Computed values

cobalt(III) fluoride (CoF3) (Ccce, no. 68) by r2SCAN+U fit to orders => magnon bandwidth W from a fit to the energies of magnetic configurations 80 meV, Weiss constant from a fit to ordered spin states -652 K, magnon velocity v_m by energy-mapping analysis 26.6 km/s, T_N^MF (total-energy mapping) 606 K
PtRuMn2 (I4/mmm, no. 139) by DFT-PBE => volume 14 Å3/atom